r2SCAN meta-GGA run on Na3GaH6 (Cc) finished: ρ_calc = 1.72 g/cm^3, formation energy ΔEcp relative to the most competing phases = 25 meV per atom, crystal binding energy relative to isolated atoms = 2.20 eV atom⁻¹